harmonic transition-state theory on r2SCAN+rVV10//rev-vdW-DF2 predicts that RhF6* + Al* -> RhF5* + AlF* on Rh (111) (remark: the same calculation in rev-vdW-DF2 missed its lab check on barriers; the energy of spin polarization is rev-vdW-DF2's; the barrier may be too low, as DFT didn't follow the whole path; the slab's lower magnetic state isn't used) has a log10 of the site-normalized backward rate constant in s⁻¹ at unit coverages, 300 °C of -20.6.

r2SCAN+rVV10 gives the reaction Cl* + H* → HCl(g) (recombinative desorption) at the two atoms of one dimer (Si-Cl and Si-H) on H-covered silicon (001) surface with 2×1 periodicity, apart from the reaction site, containing one As atom in the nearest like top-layer site not bonded to the reaction site (no H on As, 2.36 nm² cell) (remark: the saddle may be that of another motion) a ZPE contribution to the activation energy of -0.05 eV.

ωB97M-V/SMD//B3LYP-D4 predicts that the second intermediate in the aqueous cleavage of the Si-Ge bond of Si(GeH3)F2-GeH3 (a cluster model of SiGe) by F⁻ (3 further explicit waters, etchant at 1 mol/L, associative path; at this point: with the bond broken and a new group on the center) has an intrinsic atomic orbital (IAO) charge on the Si center of 1.67 e and an IAO atomic charge on the departing Ge atom of -0.41 e.

binary-encounter-Bethe (BEB) theory on Hartree-Fock orbitals with an ωB97M-V threshold gives gaseous GaMe(nBu) (name: butyl(methyl)gallium) (remark: not checked against measurements) a σ_max (total electron-impact ionization) of 17.1 Å² and an electron energy E_max at peak ionization cross section of 72 eV.